Simulation summary

interstitial Cu at the (10-12) twin boundary in WC-type TaN, one solute atom per 0.69 nm²; RPBE (remark: not checked against measurements); E_seg at the most stable site, relative to a bulk TaN interstitial site (negative = bound): -5.02 eV